Computed values

Crystal  Symmetry  System  Functional  Remark  Result  experiment
layered hexagonal (held flat) AlN with P on 8.33% of the anion sites  -  stress-free, Al48P4N44 cell  r2SCAN+rVV10  not checked against measurements  lattice constant a 3.335 Å; lattice constant c 4.345 Å  -
(111) BaTiO3/CaTiO3 perovskite SL  -  3 and 1 cation planes in turn, stress-free, space group P1, pseudocubic axes a ≤ b ≤ c  LDA  not checked against measurements  lattice constant a 3.893 Å; lattice constant b 3.899 Å; lattice constant c 3.973 Å; volume per formula unit 60.31 Å³; mean bond angle at the anions that join octahedra 172.1 degrees; largest deviation of a cell angle from 90° 0.2 degrees  -
cubic zinc-blende AlN with 25% of the cations substituted by Be and 25% by Ge  -  stress-free, one quasi-random Al24Be12Ge12N48 cell  PBEsol  not checked against measurements  lattice constant a 4.298 Å  -
8-formula-unit perovskite SrZrO3 cell containing 2 H in interstitial positions and 1 vacant Sr site  -  lowest arrangement found, stress-free, space group Pm, pseudocubic axes a ≤ b ≤ c  PBEsol  not checked against measurements  lattice constant a 4.057 Å; lattice constant b 4.094 Å; lattice constant c 4.120 Å; volume per formula unit 68.43 Å³; mean bond angle at the anions that join octahedra 154.6 degrees; largest deviation of a cell angle from 90° 0.4 degrees  -
Na and In co-doped wurtzite ZnO (16.7% and 16.7% of cation sites, respectively)  -  stress-free, one quasi-random Zn32Na8In8O48 cell  PBEsol  not checked against measurements  lattice constant a 3.349 Å; lattice constant c 5.305 Å  -
AlN in the flat-layer P6_3/mmc-type hexagonal structure (planarity imposed), cation sites 6.25% occupied by Hf and 2.08% vacant for charge neutrality  -  clamped to the wurtzite phase's (0001) plane at +2% biaxial strain, one quasi-random Al44Hf3N48 cell  r2SCAN  not checked against measurements  lattice constant a 3.205 Å; lattice constant c 4.385 Å  -
ScN  Fm-3m  -  RPBE  -  lattice constant a 4.544 Å  a = 4.51 Å (rock-salt)
GaN with dual cation substitution by Mg (37.5%) and W (12.5%) in the layered-hexagonal (h-BN-type) phase, layers held planar  -  stress-free, one quasi-random Ga24Mg18W6N48 cell  PBEsol  not checked against measurements; an electronic state is unsure  lattice constant a 3.450 Å; lattice constant c 4.517 Å  -
cubic rocksalt (B1) AlN with strontium and germanium substituting 4.17% and 4.17% of the cations, respectively  -  stress-free, one quasi-random Al44Sr2Ge2N48 cell  PBEsol  not checked against measurements  lattice constant a 4.114 Å  -
polar orthorhombic (Pca21) HfO2 with Sc on 6.25% of the cation sites and Mo on 3.12% of the cation sites  -  stress-free, one quasi-random Hf29Sc2MoO64 cell  PBEsol  not checked against measurements  lattice constant a 5.226 Å; lattice constant b 5.008 Å; lattice constant c 5.037 Å  -
GaN with dual cation substitution by Mg (16.7%) and Ge (16.7%) in the layered-hexagonal (h-BN-type) phase, layers held planar  -  stress-free, one quasi-random Ga32Mg8Ge8N48 cell  LDA  not checked against measurements  lattice constant a 3.323 Å; lattice constant c 4.536 Å  -
layered hexagonal ZnO doped with 16.7 cat% Ca, held flat  -  stress-free, one quasi-random Zn40Ca8O48 cell  LDA  not checked against measurements  lattice constant a 3.450 Å; lattice constant c 4.475 Å  -
cubic rocksalt (B1) AlN with strontium and tin substituting 8.33% and 8.33% of the cations, respectively  -  stress-free, one quasi-random Al40Sr4Sn4N48 cell  PBEsol  not checked against measurements  lattice constant a 4.231 Å  -
Zn0.67Mg0.33O in the NaCl (B1) structure with 12.5% scandium on the metal sites and compensating metal vacancies on 6.25% of them  -  stress-free, one quasi-random Zn23Mg16Sc6O48 cell  PBEsol  not checked against measurements  lattice constant a 4.273 Å  -
Al0.67Sc0.33N with dual cation substitution by Ca (4.17%) and Hf (4.17%) in the layered-hexagonal (h-BN-type) phase, layers held planar  -  stress-free, one quasi-random Al28Sc16Hf2Ca2N48 cell  r2SCAN+rVV10  not checked against measurements  lattice constant a 3.480 Å; lattice constant c 4.330 Å  -
rock salt GaN with Zn on 12.5% of the cation sites and Sn on 12.5% of the cation sites  -  stress-free, one quasi-random Ga36Zn6Sn6N48 cell  LDA  not checked against measurements  lattice constant a 4.251 Å  -
cubic rocksalt (B1) GaN with magnesium and molybdenum substituting 12.5% and 4.17% of the cations, respectively  -  stress-free, one quasi-random Ga40Mg6Mo2N48 cell  PBEsol  not checked against measurements  lattice constant a 4.250 Å  -
KNbO3 with the perovskite structure  -  (111) film at 0% biaxial strain, space group Cm, pseudocubic axes a ≤ b ≤ c  r2SCAN+rVV10  not checked against measurements; functionals give different space groups  lattice constant a 3.998 Å; lattice constant b 4.011 Å; lattice constant c 4.011 Å; volume per formula unit 64.31 Å³; mean bond angle at the anions that join octahedra 171.6 degrees; largest deviation of a cell angle from 90° 0.1 degrees  -
scandium-doped ZrO2 in the polar Pca2_1 phase, Sc on 12.5% of cation sites with compensating V_O on 3.12% of O sites  -  (001) film at -2% biaxial strain, one quasi-random Zr28Sc4O62 cell  r2SCAN+rVV10  not checked against measurements; the polar phase is strongly distorted  lattice constant a 5.127 Å; lattice constant b 4.963 Å; lattice constant c 5.162 Å  -
polar orthorhombic (Pca21) HfO2 with Sc on 12.5% of the cation sites and compensating vacancies on 3.12% of the O sites  -  (001) film at 0% biaxial strain, one quasi-random Hf28Sc4O62 cell  PBEsol  not checked against measurements  lattice constant a 5.202 Å; lattice constant b 5.027 Å; lattice constant c 5.053 Å  -
polar o-Hf0.5Zr0.5O2 co-doped with cation-site Al (6.25%) and anion-site F (3.12%)  -  stress-free, one quasi-random Hf15Zr15Al2O62F2 cell  r2SCAN+rVV10  not checked against measurements  lattice constant a 5.261 Å; lattice constant b 5.016 Å; lattice constant c 5.057 Å  -
cubic zinc-blende GaN with 12.5% of the cations substituted by Mg and 4.17% by W  -  stress-free, one quasi-random Ga40Mg6W2N48 cell  LDA  not checked against measurements  lattice constant a 4.497 Å  -
Al,Gd-codoped polar orthorhombic (Pca2_1) Hf0.5Zr0.5O2 with Al on 3.12% and Gd on 3.12% of the cation sites and compensating vacancies on 1.56% of the O sites  -  stress-free, one quasi-random Hf15Zr15AlGdO63 cell  r2SCAN+rVV10  not checked against measurements  lattice constant a 5.258 Å; lattice constant b 5.051 Å; lattice constant c 5.083 Å  -
layered hexagonal (held flat) AlN with Mg on 12.5% of the cation sites and Hf on 12.5% of the cation sites, with the dopants confined to every second basal plane  -  stress-free, Al36Mg6Hf6N48 cell  LDA  not checked against measurements  lattice constant a 3.368 Å; lattice constant c 4.213 Å  -